Calculated properties

We ran RPBE on hexagonal niobium disilicide (NbSi2) (P6222) (C40 structure, in shear on (0001) along [-12-10], other stresses relaxed) (remark: not checked against measurements) and found that its engineering shear strain at the peak stress is 21 %.
We ran ωB97M-V/C-PCM//B3LYP-D4 on the oxidation of the In–P bond in the InP cluster model In(OH)2(H2O)-PH2 by H2O2 in aqueous solution (3 further explicit waters, etchant at 1 mol/L, multistep oxidation) (remark: this method missed its lab check; includes the metal's uptake of water; the metal may hold too few waters) and found that its Gibbs energy of the second transition state relative to the separated reactants (In-O forms, 25 °C) is -319.9 kJ/mol, its Gibbs energy of the second intermediate relative to the separated reactants (with the bond whole and a new group other than water on the metal after the oxidant has split, 25 °C) is -328.8 kJ/mol and its Gibbs energy of the third transition state relative to the separated reactants (In-O forms and 2 H transfers, 25 °C) is -294.2 kJ/mol.
When an O atom (bonded to 1 In and 3 Zn; 3.63 Å from the defect) at interstitial H (charge +1; as a hydroxyl; nearest metals Zn at 2.3 Å, Zn at 2.4 Å, Zn at 2.5 Å, Zn at 2.8 Å and In at 3.3 Å) in amorphous In-Zn oxide (In:Zn = 1:3) is calculated with r2SCAN (remark: such values missed their lab check; a learned potential made the glass; includes a lasting rearrangement of the glass), the quadrupole coupling C_Q of ¹⁷O is -1.07 MHz and the field-gradient asymmetry η is 0.56.
We ran rev-vdW-DF2 on an ordered monolayer of the thiol C12H10S (R-SH → RS* + ½ H2, R = biphenyl-4-yl) on bare Co(0001) substrate (3.17 molecules per nm², 1 per cell) (remark: not checked against measurements; uncertain by about 0.2 μB) and found that its change in the ferromagnetic slab's spin moment on coating is -0.8 μB per molecule.
When surface Al–CH3CH(CH2)CH3 bond scission, Al(CH3CH(CH2)CH3)3I* → Al(CH3CH(CH2)CH3)2I* + CH3CH(CH2)CH3*, on the Al-terminated (110) surface of D023 ZrAl3 is calculated with optB88-vdW//rev-vdW-DF2 (remark: the same calculation in rev-vdW-DF2 missed its lab check; an adsorbate has partly split; an earlier saddle may be higher; the saddle is mainly another motion than the bond's breaking), the activation barrier from the adsorbed reactant is 0.75 eV.
When solid Zr(hmds)2(NMe2)Cl (molecular crystal, space group P21/c, 8 formula units per primitive cell) is calculated with rev-vdW-DF2, the density is 1.282 g/cm³ and the lattice constant along the unique axis is 28.996 Å.
When In on Hf's site next to Nb on Hf's site in monoclinic HfO2 (P21/c) (in its lowest form at each charge) is calculated with HSE06 (remark: the supercell may bias an open shell's anisotropy; not checked against measurements), the change in formation energy at a hydrostatic volume change of -1.5% (charge +1, Fermi level at the valence band top) is -10 meV, the change in formation energy at a hydrostatic volume change of +1.5% (charge +1, Fermi level at the valence band top) is -8 meV, the change in formation energy at -2% biaxial strain in the (001) plane (charge +1, Fermi level at the valence band top) is -155 meV, the change in formation energy at +2% biaxial strain in the (001) plane (charge +1, Fermi level at the valence band top) is 44 meV, the change in formation energy at -1% strain under uniaxial stress along [100] (charge +1, Fermi level at the valence band top) is -27 meV and the change in formation energy at +1% strain under uniaxial stress along [100] (charge +1, Fermi level at the valence band top) is 21 meV.
When an O vacancy near the interface of a-Al2O3 on ML MoS2 (1.5 Å into the amorphous Al2O3 from interface 1, at a site bonded to 3 Al) is calculated with HSE06+D3(BJ) (remark: one site in one model; one charge is only metastable; includes a wider rearrangement of the stack; not converged with the cell's size; a lower structure may be missing; this method missed its lab check; includes rebonding), the mass-weighted displacement ΔQ between the charge states (+2/0) is 14.1 amu^½ Å.
When an O vacancy in amorphous In-W oxide (In:W = 5:1) (mean over 5 sites with 3 In around the O site) is calculated with HSE06 (remark: a learned potential made the glass; not checked against measurements; the RPA puts such levels lower in energy; single trapped electrons weren't searched, and may be lower in hybrids; leaves out sites that trap nothing; at some sites another trap is over 1 eV lower), the transition level below conduction band (+2/0, after any downhill hop at each charge) is 0.07 eV and the transition level below conduction band (+2/0, with both charges kept at one site) is 0.60 eV.
We ran LAK on r2SCAN geometries on an O atom (bonded to 1 In and 2 Zn; 1.69 Å from the defect) at interstitial H (charge +1; as a hydroxyl; nearest metals Zn at 2.5 Å, Zn at 2.5 Å, In at 2.6 Å, Zn at 2.9 Å and Zn at 2.9 Å) in amorphous indium zinc oxide with an atomic In:Zn ratio of 1:1 (remark: such values missed their lab check; a learned potential made the glass) and found that its quadrupole coupling C_Q of ¹⁷O is 3.14 MHz.
We ran harmonic transition-state theory on RPBE//rev-vdW-DF2 on CH3C(O)2CHC(CH)O* dissociation to CH3C(O)2CHC(C)O* + H* at the (100) surface of rhodium and found that its log10 of the forward rate constant in s⁻¹ (200 °C) is 7.0, its log10 of the forward rate constant in s⁻¹ (300 °C) is 8.1, its log10 of the forward rate constant in s⁻¹ (400 °C) is 8.9 and its log10 of the backward rate constant in s⁻¹ (300 °C, per site at unit coverages) is 5.3.
We ran DD-PBE0 on HSE06 geometries on the Li_{Al}–Ti_{Al} pair in aluminium nitride (AlN) (charge -2, spin 1/2, about Cs symmetry, nucleus: Al with 4 N at 1.85 to 1.90 Å, 3.21 Å from the atom with the most spin, mean of 2 alike) and found that its quadrupole coupling eQVzz/h of ²⁷Al is -2.97 MHz and its net spin on the atom (in its Voronoi cell) is 0.004 electrons.
We ran ωB97M-V//ωB97X-D3(BJ) on the vapor-phase ligand metathesis of TiH2Cl2 with SiH4 giving TiH3Cl and SiH3Cl (remark: not checked against measurements) and found that its reaction enthalpy at 298 K is 115.2 kJ/mol, its Gibbs energy of reaction at 100 °C and 1 bar is 111.8 kJ/mol, its Gibbs energy of reaction at 200 °C and 1 bar is 110.6 kJ/mol, its Gibbs energy of reaction at 300 °C and 1 bar is 109.4 kJ/mol and its Gibbs energy of reaction at 400 °C and 1 bar is 108.1 kJ/mol.
We ran LAK on r2SCAN geometries on a Ga atom (bonded to 4 O at 1.80 to 1.90 Å) (the higher in coupling of 2 such) in amorphous Ga-Zn oxide (Ga:Zn = 1:2) (defect-free, quenched sample 5) (remark: such values missed their lab check; a learned potential made the glass) and found that its quadrupole coupling C_Q of ⁷¹Ga is -10.6 MHz.
We ran rev-vdW-DF2 on AlCl3 adsorbed on Al-terminated RuAl(100) precovered with 5.6 Cl per nm² (1.07 nm² cell) (remark: this method missed its lab check on clean surfaces; the search may have missed a lower arrangement of the layer) and found that its adsorption energy (negative if bound) is -2.05 eV and its change in adsorption energy from the clean surface (positive if weaker) is 0.49 eV.
When the reaction H2* → 2 H* on Si-terminated NiSi2(111) precovered with 15.6 Si per nm² (1.15 nm² cell) is calculated with rev-vdW-DF2, the H-H distance in the transition state (breaking bond) is 1.08 Å, the magnitude of the transition state's imaginary frequency (rigid slab) is 1289 cm-1, the net Bader charge on the adsorbate in the transition state is -0.42 e and the zero-point correction to the forward barrier is -0.03 eV.